HSE06 run on W3Pd2 (I4/mmm) finished: calculated band gap = 0.0 eV
PBE0 run on Ag3PO4 (P-43n) finished: calculated band gap = 2.5 eV